First-principles data

Formula & Space group & Theory & Result \\
\hline
Nb$_3$PaK$_4$O$_{12}$ & Im$\bar{3}$m & r2SCAN & d$_{NN}$(Nb–O) 1.95 Å; d$_{NN}$(Pa–O) 2.14 Å; d$_{NN}$(K–O) 2.89 Å \\
Ni$_4$Mn & I4/m & r2SCAN & nearest-neighbour Ni–Ni distance 2.44 Å; d$_{NN}$(Mn–Ni) 2.50 Å \\
NpU$_2$K$_3$O$_9$ & P$\bar{3}$m1 & r2SCAN+U & d$_{NN}$(Np–O) 2.14 Å; d$_{NN}$(U–O) 2.15 Å; d$_{NN}$(K–O) 3.04 Å \\
C$_{10}$H$_{14}$N$_2$O$_4$Se & P2$_1$ & r2SCAN+rVV10 & d$_{NN}$(H–O) 0.98 Å; d$_{NN}$(H–N) 1.03 Å; d$_{NN}$(C–H) 1.08 Å; d$_{NN}$(C–O) 1.22 Å; nearest-neighbour C–C distance 1.36 Å; d$_{NN}$(C–N) 1.37 Å \\
Al$_2$Mg$_5$ & Ibam & r2SCAN & d$_{NN}$(Mg–Al) 2.85 Å \\
Sn$_6$Ni$_4$Y & I$\bar{4}$2m & r2SCAN & d$_{NN}$(Ni–Sn) 2.51 Å; d$_{NN}$(Y–Ni) 3.16 Å \\
Pt$_7$ScGe$_2$ & I4/mmm & r2SCAN & d$_{NN}$(Pt–Ge) 2.50 Å; nearest-neighbour Pt–Pt distance 2.83 Å; d$_{NN}$(Sc–Pt) 2.83 Å \\
Sr3CdO4 & Cmmm & r2SCAN & d$_{NN}$(Cd–O) 2.48 Å; d$_{NN}$(Sr–O) 2.52 Å \\
CuMoO4 & Cmcm & r2SCAN+U & d$_{NN}$(Mo–O) 1.71 Å; d$_{NN}$(Cu–O) 1.99 Å \\
AlPt$_9$Ti$_2$ & P4/mmm & r2SCAN & d$_{NN}$(Ti–Pt) 2.73 Å; nearest-neighbour Pt–Pt distance 2.75 Å; d$_{NN}$(Pt–Al) 2.77 Å \\
Pb$_2$TlCsSb$_2$ & P$\bar{3}$m1 & r2SCAN+rVV10 & d$_{NN}$(Pb–Sb) 3.02 Å; d$_{NN}$(Tl–Pb) 3.51 Å; d$_{NN}$(Cs–Tl) 3.98 Å \\
Cr$_5$Ge$_3$C & P6$_3$/mcm & r2SCAN & d$_{NN}$(Cr–C) 2.05 Å; d$_{NN}$(Cr–Ge) 2.54 Å \\
CeRbTeCl$_2$ & Cmcm & r2SCAN+rVV10 & d$_{NN}$(Ce–Cl) 2.71 Å; d$_{NN}$(Ce–Te) 3.23 Å; d$_{NN}$(Rb–Cl) 3.24 Å \\
monoclinic C2H5AgN2O5 & P2_1/c & r2SCAN+rVV10 & d$_{NN}$(N–H) 1.03 Å; d$_{NN}$(C–H) 1.09 Å; d$_{NN}$(O–N) 1.25 Å; d$_{NN}$(C–O) 1.26 Å; d$_{NN}$(Ag–O) 2.23 Å \\
Ni$_4$Ca$_7$Ge$_{13}$ & P4/m & r2SCAN & d$_{NN}$(Ni–Ge) 2.38 Å; nearest-neighbour Ge–Ge distance 2.51 Å; d$_{NN}$(Ca–Ge) 2.97 Å \\
CrPbTlCl$_6$ & P312 & r2SCAN+U+rVV10 & d$_{NN}$(Cr–Cl) 2.37 Å; d$_{NN}$(Pb–Cl) 2.88 Å; d$_{NN}$(Tl–Cl) 3.14 Å \\